Simulation summary

When the point defect La$_{Sc}$ in cubic Sc$_{2}$O$_{3}$ in Ia-3 (at the 8a Wyckoff position with 6 O nearest neighbours, average distance 2.12 Å) is calculated with r2SCAN, the d$_{NN}$(La–O) at q = +2 is 2.30 Å and the displacement of La from the lattice site in charge state +2 is 0.08 Å.